DFT results

| formula | case | method | E_vac − E_F [eV] |
|---|---|---|---|
| MgCu3Zn2 | thin film exposing the (10-10) face, t ≈ 11 Å, outermost Cu atoms replaced with Ag | SG4 | 4.14 |